Computed values

crystal & system & method & remark & result \\
\hline
SiCl* + H* → HCl* + Si* on an Si-terminated CoSi2(111) slab & - & optB88-vdW//rev-vdW-DF2 & not checked against measurements & reaction energy with each species adsorbed separately 1.26 eV \\
a-Si3N4 surface bearing 4.3 NH2 groups and 4.3 NH groups per nm² & reaction N-H* + Ru(C6H6)(chd) → N-Ru(chd)(C6H6·H)* (Ru(C6H6)(chd) = (benzene)(1,3-cyclohexadiene)ruthenium), 1.16 nm² periodic slab model & optB88-vdW//r2SCAN+rVV10 & not checked against measurements; its edge-sharing tetrahedra may be unusually reactive; one patch of a glass that a learned potential made; the slab has a lower form & reaction energy to the adsorbed products relative to the separated reactants (annealed surface) 0.29 eV \\
Si(CH3)3* → Si(CH3)2* + CH3* on Ru(0001) & - & optB88-vdW//rev-vdW-DF2 & not checked against measurements & reaction energy with each species adsorbed separately -0.43 eV \\
reaction CH3NH2* → CH3NH* + H* on Si-terminated ZrSi2(021) (axes c < a < b) & - & RPBE//rev-vdW-DF2 & not checked against measurements & reaction energy with each species adsorbed separately -0.93 eV \\
bare TiN(100) slab & reaction Zr(NMe2)4 → C8H23N4Zr* + H* (by C-H scission, on the surface's metal atoms; Zr(NMe2)4 = tetrakis(dimethylamido)zirconium) at a full inhibitor layer of aniline (bound by aniline → C6H6N* + ½ H2; 4.5 per nm²), 1.78 nm² periodic slab model & optB88-vdW//r2SCAN+rVV10 & not checked against measurements & ΔEr for forming the adsorbed products from the non-interacting reactants 1.48 eV \\
hydroxylated monoclinic ZrO2(-111) with 4.5 bridging OH nm⁻² & reaction MoO2Cl2 → MoO2Cl* + Cl*, 1.33 nm² periodic slab model & HSE06-D3(BJ)//r2SCAN+rVV10 & not checked against measurements; other bonds change too & ΔEr for forming the adsorbed products from the non-interacting reactants -2.82 eV \\
cyclo[CCCH2CH2CH(O)CCHCH2]_ad → CCHCH2CCCH2CH2CHO_ad on the (211) surface of Ir & - & r2SCAN+rVV10//rev-vdW-DF2 & not checked against measurements & reaction energy with each species adsorbed separately -0.74 eV \\
reaction Mo(NH2)Cp2* → MoCp2* + NH2* on Mo/N-terminated β-Mo2N(001) & - & r2SCAN+rVV10//rev-vdW-DF2 & this method puts whole depositions too far uphill & reaction energy with each species adsorbed separately -0.33 eV \\
Si(100)-(2×1), with one F on each dimer atom & etch step (*O)(*Si)(*SiF)SiF + F(g) → (*Si)(*SiF)SiF2 + *O• (F• breaking the Si-O back bond, from the Si side; O inserted in one of its back bonds), 1.18 nm² cell & RPBE//r2SCAN+rVV10 & not checked against measurements; other bonds change too & energy change from the separated reactants to the product -2.84 eV; reaction energy from the separated reactants to the product, at the best site found -2.79 eV \\
BCl3* → BCl2* + Cl* on W(110) & - & r2SCAN+rVV10//rev-vdW-DF2 & not checked against measurements & reaction energy with each species adsorbed separately -1.05 eV \\
CH2N* → CH2* + N* on Cu(111) & - & RPBE//rev-vdW-DF2 & not checked against measurements & reaction energy with each species adsorbed separately 2.02 eV \\
AlH2F(ads) → AlHF(ads) + H(ads) on RhAl(110) with mixed Al/Rh termination & - & optB88-vdW//rev-vdW-DF2 & this method puts whole depositions too far uphill; a bond is so stretched that an adsorbate may be little more than its pieces & reaction energy with each species adsorbed separately -0.16 eV \\
BH2F* → BHF* + H* on Mo(111) & - & rev-vdW-DF2 & not checked against measurements & reaction energy with each species adsorbed separately -0.14 eV \\
reaction Al(C2H5)(EtCp)* → Al(EtCp)* + C2H5* on Al-terminated RuAl(100) & - & r2SCAN+rVV10//rev-vdW-DF2 & this method puts whole depositions too far uphill & reaction energy with each species adsorbed separately 0.40 eV \\
amorphous HfO2 with 6.7 OH/nm² & reaction [C6H13S]* + Hf(NMe2)4 → NMe2* + [C6H13S]Hf(NMe2)3 (Hf(NMe2)4 = tetrakis(dimethylamido)hafnium) at a full inhibitor layer of hexanethiol (bound by HexSH + OH* → C6H13S* + H2O; 4.2 per nm²), 1.19 nm² periodic slab model & HSE06-D3(BJ)//r2SCAN+rVV10 & not checked against measurements; in the adsorbed product the ligand only bridges to the surface; one patch of a glass that a learned potential made & ΔEr for forming the adsorbed products from the non-interacting reactants 1.29 eV \\
low-cristobalite SiO2(101) with 4.9 single silanol groups per square nanometre & reaction O-SiH(NMe2)2* + O3 → O-SiH(NMe2)(NMeCH2-OOOH)* (oxidant's insertion; following O-H* + SiH(NMe2)3 → O-SiH(NMe2)2* + HNMe2; the grafted Si is bonded to one O of the surface), 1.63 nm² simulation cell & r2SCAN+rVV10 & not checked against measurements & energy change on going from the separated reactants to the product -2.32 eV; reaction energy at the most stable site found, from separated reactants to product -2.58 eV \\
amorphous Al2O3 with 7.2 OH per nm² & reaction Mo(CO)6 → Mo(CO)5* + CO at a full inhibitor layer of ethanol (bound by EtOH + OH* → C2H5O* + H2O; 5.4 per nm²), less one molecule per cell,, 1.11 nm² cell & ωB97M-V//r2SCAN+rVV10 & not checked against measurements; one patch of a glass that a learned potential made; the slab has a lower form & ΔEr for forming the adsorbed products from the non-interacting reactants 1.82 eV \\
elementary step SiBr2CH3* + * → CH3* + SiBr2* on Si-terminated Mo3Si(110) & - & optB88-vdW//rev-vdW-DF2 & not checked against measurements & reaction energy with each species adsorbed separately 0.41 eV \\
SiHBr2* → SiHBr* + Br* on the Si-terminated tetragonal WSi2(112) surface & - & optB88-vdW//rev-vdW-DF2 & not checked against measurements; the surface itself rearranges & reaction energy with each species adsorbed separately -0.41 eV \\
OSG (SiCOH) with two methyl groups per three Si atoms (modeled as Si27C18O45H54) & reaction Si-CH3 + HCl → Si-Cl + CH4 of one molecule with one Si-CH3 bond, one site picked for a low-lying TS, d(Si–C) = 1.84 Å, attacked Si bound to 3 O + 1 C, leaving C to 3 H + 1 Si, ∠Si–C–X = 109°, 112°, 112° & r2SCAN+rVV10 & this method missed its lab check on reaction energies; the glass is a bond-switching model & overall reaction energy from the separated molecule and glass to the reacted glass and gaseous by-product (negative if exothermic) -1.11 eV \\
dissociation of adsorbed H2 to 2 adsorbed H atoms on the Si termination of tetragonal MoSi2(112) & - & optB88-vdW//rev-vdW-DF2 & not checked against measurements & reaction energy with each species adsorbed separately -1.00 eV \\
amorphous sp²-bonded BN & reaction B-N + NH3 → B-NH2 + H-N of one molecule with one B-N bond, at one 1.5 Å bond picked as typical, with the attacked B bonded to 3 N, and the leaving N to 3 B at angles of 114° and 115° to the bond & rev-vdW-DF2 on r2SCAN+rVV10 geometries & the same calculation in r2SCAN+rVV10 missed its lab check on reaction energies; the glass is a bond-switching model; other bonds change too & energy of reaction from the separated gas molecule and glass, negative when energetically favored -0.48 eV \\
reaction Al(N(CH3)2)2(dmap)* → Al(N(CH3)2)2* + dmap* on Al/Ni-terminated NiAl(110) & dmap: 1-dimethylamino-2-propoxide & RPBE//rev-vdW-DF2 & this method puts whole depositions too far uphill & reaction energy with each species adsorbed separately 0.38 eV \\
Ta2O5 glass & reaction Ta-O + NH3 → Ta-NH2 + H-O of one molecule with one Ta-O bond, a single typical 2.02 Å bond between the attacked Ta (bound to 6 O) and the leaving O (bound to 2 Ta, bond angle 167°) & r2SCAN+rVV10 & this method missed its lab check on reaction energies; a learned potential made the glass; other bonds change too; the search is unsure in glasses with a metal; the attacked bond doesn't fully break & energy of reaction from the separated gas molecule and glass, negative when energetically favored 0.75 eV \\